DFT results

At the optPBE-vdW level, tetragonal intermetallic Ca2Zn5Al2 (space group No. 123) (remark: doubtful) shows a density of states within about 0.2 eV of the Fermi level of 0.474 states/eV per atom. At the PBEsol level, orthorhombic CuNa2S4Sb (space group No. 38) (biaxially strained by -1.5% in the (001) plane) (remark: doubtful) shows a density of states within about 0.2 eV of the Fermi level of 0.646 states/eV per atom and an energy relative to the unstrained cell of 1.301 meV/atom. At the optB86b-vdW level, tetragonal intermetallic Sn2PbBi2 (space group No. 139) shows a density of states within about 0.2 eV of the Fermi level of 0.518 states/eV per atom. According to mBEEF, orthorhombic Mo2Co3Si4 (molybdenum cobalt silicide) (space group No. 44) (biaxially strained by +1.2% in the (001) plane) has a density of states within about 0.2 eV of the Fermi level of 0.724 states/eV per atom.